First-principles data

compound & symmetry & theory & calculated smallest valence-to-conduction band separation at the same k-point [eV] \\
\hline
Cs3Co2O5 & #12 & r²SCAN+U & 1.34 \\
Ca2Cl3F & #132 & r²SCAN+rVV10 & 4.63 \\
LuSc3O6 & C2/c & GGA-PBE & 3.90 \\
CsLiAs2O6 & #1 & r²SCAN & 4.19 \\